formula & system & method & remark & quadrupole coupling C_Q of ⁷¹Ga [MHz] & field-gradient asymmetry η \\
\hline
amorphous Ga-Zn oxide (Ga:Zn = 1:2) & Ga atom (with a share of the trapped electrons; neighbours O at 1.89, 1.96 and 1.97 Å; nearest metal Zn at 2.41 Å; 5.71 Å from the defect) at interstitial H (charge -1; as a hydroxyl; nearest metals Zn at 2.2 Å, Zn at 2.4 Å, Zn at 2.4 Å, Zn at 2.5 Å and Zn at 2.6 Å) & HSE06 on r²SCAN geometries & such values missed their lab check; a learned potential made the glass; metals trap two of the electrons, and in HSE06 such forms are almost never as stable as charge +1; includes a lasting rearrangement of the glass & -30.4 & 0.50 \\